DFT results

r2SCAN gives tetragonal Cu2BeGeSe4 [I-42m, no. 121] an electric field gradient Vzz at Se of 30.9 ×10²¹ V/m² and an electric field gradient asymmetry η at the selenium nucleus of 0.40.